First-principles data

Within HSE06 hybrid DFT, near-interfacial N_i defect in a SiO₂/Si₃N₄ stack (1.1 Å from interface 2 on the a-SiO₂ side, q = +1: 1 N + 1 Si neighbours, q = -3: 3 Si neighbours) (remark: one site in one model; a metastable level; includes a wider rearrangement of the stack; the defect moves or rebonds away from this site; not converged with the cell's size; an unsure charge correction; this method missed its lab check; includes rebonding) is found to have a vertical CTL (-2 → -3) referenced to the VBM of a-Si₃N₄ of 4.36 eV, an E_relax after vertical transition (-2 → -3) of 2.22 eV, a vertical CTL (-3 → -2) referenced to the VBM of a-Si₃N₄ of 0.77 eV, an E_relax after vertical transition (-3 → -2) of 1.37 eV and a mass-weighted displacement ΔQ between charge states -2 and -3 of 6.6 amu^½ Å.